DFT results

| formula | space group | system | functional | refractive index at 193 nm | extinction coefficient at 193 nm |
|---|---|---|---|---|---|
| Nb5Pd | P4/mmm | - | PBEsol | 0.806 | 2.628 |
| Pb3SnSeSTe2 | Pm | 2 + 2 superlattice | r2SCAN+rVV10 | 1.064 | 1.679 |
| AgBi | Pmma | - | r2SCAN | 0.799 | 1.966 |
| AgSb | Pmma | - | mBEEF | 0.897 | 1.911 |